First-principles data

formula  case  functional  remark  log10 of the prefactor of the reaction from the adsorbed state in s⁻¹ (400 °C)  log10 of the rate constant of the reaction from the adsorbed state in s⁻¹ (400 °C)
W (110), bare  reaction MoO2Cl2 → MoO2Cl* + Cl* at a full inhibitor layer of acetic acid (bound by AcOH → C2H3O2* + ½ H2; 7.4 per nm²), less one molecule per cell,, 1.48 nm² cell, gas at 10 Pa  transition-state theory on r2SCAN+rVV10  not checked against measurements; an unconfirmed saddle; the inhibitors move aside, over an unknown barrier; with estimated vibrations  13.2  -1.2